Simulation summary

Calculations on neutral Cu on the Zn site (5-fold site) in Ca2Cu4Zn3Al in P-4m2, tetragonal (30-atom cell, μ_i = μ_i(pure element)) with SevenNet-l3i5 (machine-learned potential) yield a ΔE_f of 0.37 eV.